Calculated properties

Calculations on Mn_3 cluster on 1L-MoTe₂ (most favorable adsorption geometry found, cluster unreacted with the surface) with rev-vdW-DF2 (remark: the same calculation in r2SCAN+rVV10 missed its lab check; an atom lies within the surface; includes the cost of raising sunken adatoms to the surface; rests on an intact structure that is metastable against reacting with the surface) yield a binding energy per atom against isolated adatoms (positive if bound) of -1.03 eV.
Calculations on a single Pt adatom on the Au(100) surface with r²SCAN+rVV10 (remark: this method missed its lab check on metal adatoms) yield an adsorption energy from the free atom (negative if bound) of -4.899 eV.
Calculations on a free-standing 0.7 nm thick (110) film of Nb in Im-3m (3 atomic layers, with 6.4 N atoms/nm² adsorbed in an ordered layer on the top face) with r2SCAN yield a density of states at the Fermi level (per atom of the conductor) of 1.05 states/(eV atom).
With r²SCAN+rVV10, we obtain for HBr adsorbed on Cl-terminated Ge(111), with one Cl on each top Ge atom (undissociated, 0.80 molecules/nm²) a deformation energy of the surface of 0.00 eV, a deformation energy of the adsorbate of 0.00 eV, an interaction energy of the deformed adsorbate and surface of -0.16 eV, a nonlocal dispersion term of the adsorption energy of -0.08 eV, a zero-point energy change on adsorption of 0.02 eV and a highest harmonic wavenumber of the adsorbate of 2598 cm-1.
Calculations on the reaction TiCpCl3* → TiCpCl2* + Cl* on Si-terminated C54-TiSi2(111) precovered with 3.3 (Cp) per nm² (simulation cell of 1.82 nm² in the surface plane) with RPBE//rev-vdW-DF2 (remark: only an estimate, as no saddle converged; the clean surface's cell may differ in width; it binds differently on the clean surface) yield an energy of the transition state less that on the clean surface, both relative to the gas of -0.08 eV.
Calculations on a near-interface H interstitial at HfO₂ on GaN(0001) (1.2 Å into the GaN from interface 1, the Ga face, (0001), of GaN against HfO2, bonded to 1 N at charge +1, bonded to 1 Ga + 1 Hf at charge -1) with HSE06 (remark: one site in one model; the H stays a proton, with its electrons on the stack's own atoms) yield a net spin moment (charge state 0) of 1 μB, a length of the H atom's shortest bond, to N (charge state 0) of 1.034 Å, an intrinsic atomic orbital (IAO) charge of the H atom (charge state 0) of 0.23 e and a largest Hirshfeld spin of one atom, on Ga (charge state 0) of 0.39 μB.
With r²SCAN molecular dynamics, we obtain for one impact of a neutral 5 eV Cl atom on pristine Mo(110) (0° off-normal, 0 K slab, initial line of flight 0.87 Å from Mo in the top layer and 0.84 Å from Mo at z = 2.1 Å, depth z positive into the slab from the outermost host atom) (remark: one trajectory, not a mean) a gain in potential energy (at 72.8 fs) of -1.27 eV, a gain in potential energy (at 177 fs) of -1.97 eV, a gain in potential energy (at 299.5 fs) of -0.85 eV, a gain in potential energy (at 415.9 fs) of -1.22 eV and a gain in potential energy (at 612.8 fs) of -1.99 eV.
Calculations on non-centrosymmetric orthorhombic HfO₂ (Pca2_1) with a cation-site La fraction of 12.5%, a compensating O-site vacancy fraction of 3.12% and the dopants filling neighbouring cation sheets one at a time perpendicular to the a direction (mechanically free Hf₂₈La₄O₆₂ cell, single-domain switching by way of Pbcm, oxygen traversing the cation layers) with r²SCAN+rVV10 (remark: includes an atom's hop to another site) yield a volume per cation site (at the transition state) of 34.09 Å³ and a calculated band gap (at the transition state) of 3.87 eV.
With LC-ωPBE-D3(BJ)/SMD//B3LYP-D4, we obtain for the aqueous Ge(OH)F₂-OSiH₃ + HCl reaction (Ge–O cleavage, SiGe oxide cluster model) (extra explicit H2O: 3, etchant: 1 mol/L, preassociated, mechanism: associative) (remark: this method missed its lab check) a Gibbs energy of the third intermediate relative to the separated reactants (adduct, 25 °C) of 0.4 kJ/mol, a Gibbs energy of the fourth transition state relative to the separated reactants (Ge-O breaks, 25 °C) of 18.9 kJ/mol and a Gibbs energy of the product complex relative to the separated reactants (25 °C) of 2.0 kJ/mol.
With r2SCAN, we obtain for Fe at the coincidence-site-lattice interface Ru(0001)/β-Si₃N₄(0001) (solute on an Ru site 1.2 Å from the interface, one per 1.58 nm², 25:3 cell match, 30° rotation, Si₃N₄ strain 2.6% and 2.6%) (remark: not checked against measurements; an idealized interface, with no sites tried inside the Si3N4) a segregation energy from a substitutional site in bulk Ru (negative if bound) of -0.42 eV.
With r²SCAN+rVV10, we obtain for a shorted capacitor with a tetragonal BaTiO₃ (001) ferroelectric layer (P4mm) on SrRuO₃(001) and under SrVO₃(001), each electrode SrO-terminated at the film (17 cation planes thick, ending in TiO2, cubic perovskite SrRuO3 and cubic perovskite SrVO3 strained to fit the film, abrupt single-domain model, polarized away from the top interface, planes counted from the interface that the polarization points away from) (remark: not checked against measurements) a mean cation Bader charge in cation plane 13 of 2.30 e, a mean cation Bader charge in cation plane 14 of 1.56 e, a mean cation Bader charge in cation plane 15 of 2.29 e, a mean cation Bader charge in cation plane 16 of 1.56 e and a mean cation Bader charge in cation plane 17 of 2.28 e.
With r²SCAN ΔSCF on r²SCAN+rVV10 geometries, we obtain for a Hf atom (in C9H16HfN2; bonded to 2 N and 6 C, and to 2 O of the surface) of the adsorbed product of the step O-Hf(C5H5)(NMe2)2* + O → O-Hf(C5H5)(NMe2)(NMeCH2)* + OH (earlier: HfCp(NMe2)3 binds at O-H and loses NMe2 as HNMe2) on hydroxylated m-HfO₂(1̄11) slab with 2.3 singly coordinated and 2.3 bridge-bonded OH groups per nm² of surface (adsorbed at an areal density of 0.76/nm²) (remark: its lab check passed, but had no case like this; the product may have lower forms; less sure for a transition metal in a compound) a core-level Hf 4f7/2 binding-energy shift (relative to the substrate's own line) of -0.39 eV, an initial-state part of the Hf 4f7/2 shift (relative to the substrate's own line) of -0.15 eV and a final-state (screening) part of the Hf 4f7/2 shift (relative to the substrate's own line) of -0.24 eV.